At the HSE06 level, S on N's site next to a vacancy of B in BN (space group F-43m) (charge +1, spin 1/2, about Cs symmetry, nucleus: S with 3 B at 1.88 to 1.89 Å, part of the defect, 2.37 Å from the atom with the most spin) (remark: may be spin-contaminated) shows a ³³S quadrupolar coupling constant C$_Q$ of -14.1 MHz, an EFG asymmetry parameter η of 0.05, an atomic spin population (Voronoi partitioning) of 0.052 electrons, a net s-electron spin within the atom's projector augmented-wave sphere of 0.012 electrons, a PAW-sphere p spin population of the atom of 0.032 electrons and a d-projected spin magnetization within the atom's PAW sphere of 0.009 electrons.
At the CCSD(T)//ωB97X-D3(BJ) level, the gas-phase formation of Pt(CH$_3$O)F$_5$ and HF from PtF$_6$ and CH$_3$OH by protonolysis (remark: the same calculation in ωB97M-V missed its lab check on transition metals' reaction enthalpies; a species has a lower, rearranged form; strong spin-orbit coupling is left out) shows a ΔH$_{rxn}$ at 298 K of -154.9 kJ/mol.
According to harmonic transition-state theory on RPBE//rev-vdW-DF2, the reaction MoH2(Cp)* → MoH(Cp)* + H* on Mo(110) (remark: an adsorbate's ring lies on the surface, and has nearly left its metal) has a log10 of the reverse reaction rate per site in s⁻¹ at unit coverages and 300 °C of 13.1.
According to ωB97M-V//ωB97X-D3(BJ), the gas-phase abstraction Co(tmeda)Cl2 + Cl → Co(CH3N(CH3)CH2CHN(CH3)CH3)Cl2 + HCl (tmeda: tetramethylethylenediamine) (remark: this method missed its lab check on transition metals' reaction enthalpies; spin-contaminated) has a ΔH$_{rxn}$ at 298 K of -35.1 kJ/mol, a free enthalpy of reaction Δ$_r$G at 100 °C and 1 bar of -49.8 kJ/mol, a free enthalpy of reaction Δ$_r$G at 200 °C and 1 bar of -53.5 kJ/mol, a free enthalpy of reaction Δ$_r$G at 300 °C and 1 bar of -57.2 kJ/mol and a free enthalpy of reaction Δ$_r$G at 400 °C and 1 bar of -60.8 kJ/mol.
At the rev-vdW-DF2 on r²SCAN+rVV10 geometries level, Y adatom on a free-standing InSe monolayer containing a single top-layer Se vacancy (remark: the same calculation in r2SCAN+rVV10 missed its lab check; may not be converged) shows an E$_{TS}$ (through-sheet penetration, free atom = 0) of -3.22 eV and a transition-state energy for passing through the sheet, relative to an adatom on the pristine sheet of 0.32 eV.
At the PBEsol on HSE06 geometries level, interstitial H (charge +1; at the interface; nearest its centre are H at 0.0 Å, N at 1.0 Å and O at 2.3 Å) in a stack of nitrided SiO$_2$/4H-SiC(11$\bar{2}$0) (remark: atoms' shifts narrowly missed their lab check; one small model of the interface) shows an initial-state O 1s binding energy shift due to the defect, for a single atom 3.0 Å from the defect centre of 0.68 eV, an initial-state C 1s binding energy shift due to the defect, for a single atom 3.1 Å from the defect centre of 0.55 eV, an initial-state Si 2p binding energy shift due to the defect, for a single atom 3.1 Å from the defect centre of 0.55 eV, an initial-state N 1s binding energy shift due to the defect, for a single atom 3.2 Å from the defect centre of 0.60 eV, an initial-state C 1s binding energy shift due to the defect, for a single atom 3.2 Å from the defect centre of 0.58 eV and a mean initial-state Si 2p core-level shift (CLS) in binding energy due to the defect for 2 atoms at 3.4 Å from its centre of 0.46 eV.
At the binary-encounter-Bethe (BEB) theory on G0W0 levels//ωB97X-D3(BJ) level, gaseous MoF2Cl4 (name: tetrachlorodifluoromolybdenum) (remark: not checked against measurements) shows an electron collisional ionisation rate coefficient in a Maxwellian plasma with kT_e = 2 eV of 2.8e-16 m³/s, an electron collisional ionisation rate coefficient in a Maxwellian plasma with kT_e = 3 eV of 2.9e-15 m³/s, an electron collisional ionisation rate coefficient in a Maxwellian plasma with kT_e = 5 eV of 2.3e-14 m³/s and an electron collisional ionisation rate coefficient in a Maxwellian plasma with kT_e = 10 eV of 1.3e-13 m³/s.
According to PBEsol, a 4-atom Fe cluster on Rh(111) (lowest flat-lying form) has a shortest Fe-Fe distance in the cluster of 2.40 Å, a minimum distance to surface Rh atoms of 2.40 Å, a Bader net charge on the supported cluster (positive = electron-deficient) of 1.23 e, a net Hirshfeld spin moment of the cluster of 12.4 μB and a metal–support adhesion energy of the whole cluster, with the free cluster held in its adsorbed shape (positive if bound) of 11.46 eV.
According to ωB97M-V/SMD//B3LYP-D4, the aqueous cleavage of the Si-N bond of Si(OSi(OH)3)(OH)2-NHSiH3 (a cluster model of nitride with silica on it) by H2PO4⁻ (with 3 extra explicit water molecules and 1 M etchant, via an associative route) (remark: this method missed its lab check; ωB97M-V's Si-N barriers are far below those from measured etch rates) has a gas-phase electronic contribution to the activation free energy at 25 °C of 139.4 kJ/mol, a continuum solvation correction ΔΔG_solv to the free-energy barrier at 25 °C of -104.3 kJ/mol, a vibrational zero-point term in the activation Gibbs energy at T = 25 °C of 4.8 kJ/mol, a thermal enthalpy term in the activation free energy at 25 °C of -5.8 kJ/mol and an entropic contribution (−TΔS‡) to the Gibbs free energy of activation at 25 °C of 12.5 kJ/mol.
According to r²SCAN+rVV10, one Cl2 molecule in GeS$_2$ (amorphous) (diffusion bottleneck in a single cell, its center 2.29 Å from the closest atom of the guest-free glass, closest contact d(Cl–S) = 2.82 Å) (remark: not checked against measurements; a learned potential made the glass; for the intact gas, which may also react with the glass) has a permeation energy barrier ΔE$_{perm}$ (top of the easiest pathway through the glass, with the free gas as zero) of 1.01 eV, an overall diffusion barrier along the optimal minimum-energy path (MEP) through the glass, referenced to the lowest-energy site of 1.58 eV and a ZPE correction to the activation energy of permeation of 0.03 eV.
At the ωB97X-D3(BJ) level, the entrance-channel complex of the protolysis Ta(CH$_3$)$_3$Cl$_2$(g) + CH$_3$C(O)OH(g) → Ta(CH$_3$C(O)O)(CH$_3$)$_3$Cl(g) + HCl(g) (calculated as a singlet) shows an entropy change from the isolated reactants at 298 K and 1 bar of -168.6 J/(mol K) and a net charge of the first reactant fragment from Hirshfeld population analysis of -0.15 e.
According to r²SCAN+rVV10, the ligand transfer F* + Al(CH3)3 → CH3* + AlF(CH3)2, which hands CH3 to a top In atom (originally bonded to 3 O and 3 F; already with 2 CH3 in place of as many F; already 2.7 Å from its original site) on F-covered bixbyite In$_2$O$_3$(111) with 3.4 F atoms per nm² (in-plane supercell area: 1.78 nm2) has a C-In separation at the saddle point (bond formed in the reaction) of 2.18 Å, an Al-F separation at the saddle point (bond formed in the reaction) of 2.78 Å, a r(Al-C) at the TS, bond broken of 3.00 Å, a r(F-In) at the TS, bond broken of 2.24 Å and a lower bound on ν‡, the imaginary frequency at the saddle point of 95 1/cm.